α-cristobalite SiO₂(101) with a single-silanol density of 4.9 nm⁻², band of the N-H stretch of NH bonded to N and Ru (one mode per cell) at the reacting site after the step O-Ru(EtCp)* + N2H4 → O-Ru(NHNH2)* + EtCpH (earlier: Ru(EtCp)(dmpd) binds at O-H and loses dmpd as Hdmpd; dmpd = 2,4-dimethylpentadienyl), lateral cell size 1.6 nm²; r²SCAN+rVV10 (remark: the product may have lower forms); ⟨d⟩ of the stretching bonds 1.022 Å; Cartesian IFC between the bonded atoms in the bond direction 38.5 eV/Å²